orthorhombic Ni$_{5}$P$_{3}$Sr [#63] by DFT-r2SCAN → net magnetic moment 0.00 μB/atom